DFT results

CuAsN2 (I-42d), (110) surface, 9.6 Å film
functional: PBE
remark: doubtful: it includes the strain energy of another functional's geometry
surface energy: 0.62 J m⁻²

Ti2CN(10-10) surface (R-3m, #166), 5.2 Å thick layer
functional: LDA
remark: doubtful: it includes the strain energy of another functional's geometry
surface energy: 4.15 J m⁻²

GaAl5P2As4 (Cm), (010) surface, 12.0 Å film
functional: PBE
surface energy: 0.80 J m⁻²

CuZn (R-3m), (11-20) surface, 6.6 Å film
functional: PBE+D3
remark: doubtful: it includes the strain energy of another functional's geometry
surface energy: 1.92 J m⁻²

rutile GeO2(001) surface (P42/mnm, #136), 4.3 Å thick layer
functional: PBEsol
surface energy: 2.48 J m⁻²

LaAgSb2 (P4/nmm), (100) surface, 4.4 Å film
functional: PET-OMAD-S (machine-learned potential)
surface energy: 0.76 J m⁻²

Ta2O5(010) surface (Cmmm, #65), 19.7 Å thick layer
functional: PW91
remark: doubtful: it includes the strain energy of another functional's geometry
surface energy: 0.61 J m⁻²

rock-salt ScP(001) surface (Fm-3m, #225), 15.9 Å thick layer
functional: MACE-MPA-0 (machine-learned potential)
surface energy: 0.86 J m⁻²

CdZnSeTe(11-20) surface (R3m, #160), 12.7 Å thick layer
functional: PET-OMat-S (machine-learned potential)
surface energy: 0.10 J m⁻²

alpha-cristobalite-like CO2 (P41212), (001) surface, 7.1 Å film
functional: BLYP
remark: doubtful: it includes the strain energy of another functional's geometry
surface energy: -0.93 J m⁻²

LiScS2(11-20) surface (R-3m, #166), 7.4 Å thick layer
functional: PBE
surface energy: 0.77 J m⁻²

TiSi(010) surface (Cmmm, #65), 12.3 Å thick layer
functional: LDA
remark: doubtful: it includes the strain energy of another functional's geometry
surface energy: 1.56 J m⁻²

W2MoSi6(001) surface (Immm, #71), 4.8 Å thick layer
functional: r2SCAN
remark: doubtful: it includes the strain energy of another functional's geometry
surface energy: 2.84 J m⁻²

ZrS(001) surface (P4/nmm, #129), 10.7 Å thick layer
functional: PET-OMAD-S (machine-learned potential)
surface energy: 0.28 J m⁻²

RbKBrI(110) surface (P4/mmm, #123), 3.5 Å thick layer
functional: PBE+D3(BJ)
surface energy: 0.18 J m⁻²

Nb(001) surface, 9.8 Å thick layer
functional: EAM (force field)
surface energy: 2.35 J m⁻²
lab value: Nb (Im-3m): mean surface energy 2.1 J/m² (high temperature, near melting point)

W3Ag(111) surface (Pm-3m, #221), 6.9 Å thick layer
functional: BLYP
remark: doubtful: it includes the strain energy of another functional's geometry
surface energy: 1.87 J m⁻²

MoSi2-type FeAl2(110) surface (I4/mmm, #139), 10.5 Å thick layer
functional: MEAM (force field)
surface energy: 1.06 J m⁻²

C54 TiGe2(001) surface, 8.8 Å thick layer
functional: PBE
surface energy: 1.52 J m⁻²

PbSnSTe(11-20) surface (R3m, #160), 4.4 Å thick layer
functional: PET-OMAD-S (machine-learned potential)
surface energy: 0.23 J m⁻²

Al3Sb2P (Cmc21), (100) surface, 12.5 Å film
functional: PBE
remark: doubtful: it includes the strain energy of another functional's geometry
surface energy: 0.52 J m⁻²

Ru2Si(100) surface (Pnma, #62), 10.5 Å thick layer
functional: MACE-MPA-0 (machine-learned potential)
surface energy: 2.44 J m⁻²

NbW(010) surface (Cmme, #67), 9.1 Å thick layer
functional: PBEsol
surface energy: 2.96 J m⁻²

LaCN2Cl(010) surface (P21/m, #11), 4.0 Å thick layer
functional: SevenNet-0 (machine-learned potential)
surface energy: 0.31 J m⁻²